Calculated properties

rev-vdW-DF2 run on MeOH adsorbed on TiN(111), with a full layer of O in the places of the next N, molecular adsorbate, areal density 1.08 nm⁻² (remark: an idealized termination) finished: shortest O_ads–Ti_surf bond distance = 2.25 Å
RPBE//rev-vdW-DF2 run on reaction Al(N(CH3)2)(Cp)* → Al(Cp)* + N(CH3)2* on Al-terminated Al3Ti(110) (remark: this method puts whole depositions too far uphill) finished: ΔE of reaction with adsorbates at infinite separation = -0.04 eV
r2SCAN run on cubic Y2O3, Zn_i defect (remark: the spin is unsure; a lower state may be missing) finished: number of unpaired electrons (q = +2) = 0.0, number of unpaired electrons (q = 0) = 0.0, number of unpaired electrons (q = -1) = 1, Zn site-projected magnetic moment inside the PAW augmentation sphere, defect charge -1 = 0.12 Bohr magnetons
LAK on r2SCAN geometries run on InGaZnO4 (amorphous), Ga atom (bonded to 4 O; 2.98 Å from the defect) at interstitial H (charge -1; as H on metal; nearest metals Zn at 1.7 Å, Ga at 1.8 Å, Zn at 2.7 Å, Ga at 2.9 Å and Zn at 3.0 Å) (remark: such values missed their lab check; a learned potential made the glass; usually not the lowest form at this charge) finished: C_Q(⁷¹Ga) = 11.7 MHz
r2SCAN run on face-centered cubic Au, V_Au–Al_Au pair, lowest-energy state along the hop path (remark: a rival form or path lies close; the same calculation in PBEsol missed its lab check) finished: lowest principal elastic dipole moment (positive sign: defect expands the lattice) = -10.7 eV, P2, elastic dipole tensor eigenvalue with P1 ≤ P2 ≤ P3 (positive for expansion) = -10.1 eV, largest principal value of the elastic dipole tensor (positive for lattice expansion) = -10.1 eV
LDA on r2SCAN+rVV10 geometries run on unsupported 8-cation-layer (011) slab cleaved from ferroelectric o-HfO2 (Pca21), polarized along c, with NH2⁻ and H⁺ bound to the positive and negative surfaces respectively, each at a coverage of 1 per 37 Å² (remark: not checked against measurements; rough, as the bare film leaves this phase) finished: formation energy per pair of surface charges from the clean film and NH3 (negative when energetically favoured) = -0.815 eV
RPBE run on Σ33 [1-10] symmetrical tilt boundary on the (554) plane in b.c.c. niobium (remark: the same calculation in r2SCAN missed its lab check) finished: GBE (grain boundary energy) = 1.202 J m-2
r2SCAN with HSE06 band edges run on ordered Ge0.25Si0.75 [P-4m2, No. 115], Sr_Ge defect, ordered alloy, under the most favorable growth conditions for the defect, Δμ_Sr = -1.68 eV and Δμ_Ge = 0 eV relative to the elemental phases (remark: not converged with the cell's size; not checked against measurements) finished: E_form at the VBM (q = 0) = 4.88 eV, E_form at the VBM (q = -1) = 5.46 eV, E_form at the VBM (q = -2) = 6.35 eV, formation energy (EF = Eg/2) = 4.88 eV
r2SCAN+rVV10 run on 2-atom molybdenum cluster on oxygen-covered Ru(0001) (1/4 monolayer, hcp hollows, 2×2), minimum-energy configuration found, non-reacted with the surface (remark: this method missed its lab check; rests on an intact structure that is metastable against reacting with the surface; the slab's magnetism may be an artefact) finished: energy released per atom when isolated adatoms aggregate into the cluster (positive if exothermic) = 0.45 eV, single-atom removal energy, referenced to an isolated adatom on the surface = 0.90 eV, formation energy per atom relative to the bulk metal = 1.83 eV, energy released per atom on forming the adsorbed cluster from free gas-phase atoms (positive if exothermic) = 4.15 eV
HSE06 on r2SCAN geometries run on amorphous InGaO_x (In/Ga = 1/5), O atom (of a hydroxyl; neighbours Ga at 1.94 Å (which has 5 O), Ga at 2.16 Å (5 O); H at 0.978 Å; 0.98 Å from the defect) at interstitial H (charge -1; as a hydroxyl; nearest metals Ga at 2.6 Å, Ga at 2.6 Å, Ga at 2.7 Å, Ga at 2.8 Å and Ga at 2.8 Å) (remark: such values missed their lab check; a learned potential made the glass; metals trap two of the electrons, and in HSE06 such forms are almost never as stable as charge +1; includes a lasting rearrangement of the glass) finished: ¹⁷O quadrupolar coupling constant C_Q = -4.95 MHz, EFG asymmetry parameter η = 0.73
r2SCAN+rVV10//rev-vdW-DF2 run on CH3 adsorbed on Co/Si-terminated CoSi2(110), supercell area of 1.21 nm² (remark: not checked against measurements) finished: mean adsorption energy per adsorbate at 0.8 per nm² (negative values mean binding) = -2.22 eV, mean adsorption energy per adsorbate at 3.3 per nm² (negative values mean binding) = -2.33 eV, mean adsorption energy per adsorbate at 4.9 per nm² (negative values mean binding) = -2.33 eV, mean adsorption energy per adsorbate at 6.6 per nm² (negative values mean binding) = -2.21 eV, mean adsorption energy per adsorbate at 8.2 per nm² (negative values mean binding) = -2.12 eV, mean adsorption energy per adsorbate at 9.9 per nm² (negative values mean binding) = -1.95 eV
r2SCAN+rVV10 run on one Bi atom on free-standing graphene with a six-atom hole (one ring) whose 6 rim atoms each carry one F (remark: not checked against measurements; a trap on the path costs more to leave; the highest hop lies on one face, not in the crossing) finished: barrier to cross the sheet from its landing position = 1.33 eV